Calculated properties

TaPt2Se6 (space group P-3m1), Nb substituting for Ta, 1 in 4 by rVV10 -> density of states within about 0.4 eV of the Fermi level 0.334 states/eV per atom